Computed values

When β-Bi2O3 (ion: O, by: vacancy, directions: 1) is calculated with r2SCAN+rVV10 (on a learned potential's structures, which DFT didn't relax again where its forces were small, with any size correction from that potential's own relaxations) (remark: here with no correction for the supercell's size), the migration energy for vacancy-mediated O diffusion along the most favorable pathway is 0.54 eV.
We ran r2SCAN+U (on a learned potential's structures, which DFT didn't relax again where its forces were small, with any size correction from that potential's own relaxations) on orthorhombic Fe4O5 in Cmcm, no. 63 (ion: O, by: vacancy, directions: 1) and found that its migration energy for vacancy-mediated O diffusion along the most favorable pathway is 0.55 eV.
When brannerite-type V2CoO6 (ion: O, by: vacancy, directions: 1) is calculated with r2SCAN+U (on a learned potential's structures, which DFT didn't relax again where its forces were small, with any size correction from that potential's own relaxations), the migration energy for vacancy-mediated O diffusion along the most favorable pathway is 1.38 eV.
When double perovskite Ba2NiMoO6 in Fm-3m (ion: O, by: vacancy, directions: 1) is calculated with r2SCAN+U (on a learned potential's structures, which DFT didn't relax again where its forces were small, with any size correction from that potential's own relaxations), the migration energy for vacancy-mediated O diffusion along the most favorable pathway is 1.48 eV.